Simulation summary

Task: estimate the r2SCAN+rVV10 result for the (110) surface of Cs2HgSnTe4 (space group I-42m).
Answer: VBM depth below vacuum 3.2 eV

Task: estimate the r2SCAN meta-GGA result for the (001) surface of IrAl5 (space group I4/mcm).
Answer: WF 4.4 eV